Simulation summary

crystal, system, functional, remark, harmonic vibrational wavenumber ν̃ [cm⁻¹]
"hydroxylated α-cristobalite SiO2(101) (single silanols, 4.9 OH/nm²)", "band of the O-H stretch of hydrogen-bonded OH2 bonded to Mg (one mode per cell) at the reacting site before the step Mg-O-H* + HfCl4 → Mg-O-HfCl3* + HCl (earlier: MgCp2 binds at O-H and loses Cp as CpH, then H2O replaces the grafted group's Cp with OH, releasing CpH), cell covering 1.6 square nanometres", GGA-PBEsol, "such values missed their lab check in r2SCAN+rVV10; other bonds also changed, which the equation doesn't show", 2953